Calculated properties

Ag3PSe4 in P-43m, #215 / r2SCAN meta-GGA / volume: 25.3 Å³ per atom
WO2 in P21/c / HSE06 hybrid DFT (remark: doubtful) / calculated energy band gap: 0.49 eV
Zr3FeO in Pm-3m, #221 / DFT-LDA (remark: not the ground state) / net magnetic moment μ: 0.44 μB per atom
ZrSnTe4 in P2/m, #10 / rVV10 / formation energy from the elements: -0.43 eV atom⁻¹